HSEsol predicts that Ca₂NiPd in Fm3̄m (on the lattice of Ca2PtPd) has a computed E_g of 0.00 eV.
hybrid DFT (HSE06) predicts that NaAlPb₂O₆ in R3 has a cell volume per atom of 12.1 Å3/atom.